First-principles data

PET-MAD-S 1.6+D3(BJ) (machine-learned potential) gives trigonal WSTe (P-3m1) (+0.8% biaxial strain parallel to (0001)) a volume of 21.8 Å³ per atom.

GW (G0W0 from r²SCAN) predicts that trigonal Zn<sub>4</sub>Hg<sub>2</sub>S<sub>3</sub>Se<sub>3</sub> (P3m1) has a calculated smallest direct gap of 1.464 eV.

HSE03 predicts that tetragonal Co<sub>2</sub>MnMg (P4/mmm) (remark: doubtful: it relaxed to a cell whose proportions differ from the given one's by over 8%) has a lowest optical phonon at the zone centre (negative if imaginary) of 143.1 cm⁻¹.

HSE06 predicts that tetragonal ZnNi<sub>2</sub>TiLa (I-4m2) has a formation energy of -0.24 eV per atom.

rev-vdW-DF2 gives tetragonal SnSi<sub>7</sub> (I-42m) (-2% biaxial strain parallel to (001)) a volume of 21.3 Å³ per atom.

PBEsol gives rhombohedral Y<sub>2</sub>AsTe (R3m) a density of states within about 0.2 eV of the Fermi level of 0.510 states/eV per atom, a mean Fermi velocity of 3.853 10⁵ m/s, a shear modulus (Hill average) of 45.96 GPa, a Young's modulus (Hill average) of 114.2 GPa, an elastic constant C11 of 122.0 GPa and an elastic constant C12 of 43.37 GPa.

r2SCAN predicts that Zn2BiSbO6 (R-3) (remark: doubtful: two programs disagree under PBEsol) has a lowest optical phonon at the zone centre (negative if imaginary) of -35.23 cm⁻¹.

r²SCAN+D3(BJ) predicts that trigonal Mo<sub>3</sub>TaSe<sub>7</sub>Te (P3m1) (at a pressure of 3 GPa) has a lattice constant a of 3.334 Å, a lattice constant c of 25.24 Å, a density of 7.854 g/cm³, a mean distance to the nearest neighbour of 2.545 Å, a shortest distance from Se to its first shell of neighbours of 2.510 Å and a longest distance from Se to its first shell of neighbours of 2.561 Å.